First-principles data

monoclinic SnGeF$_4$ (P2$_1$, monoclinic) by DFT (LDA) (remark: doubtful: it relaxed to a cell whose proportions differ from the given one's by over 8%) → calculated band gap 3.55 eV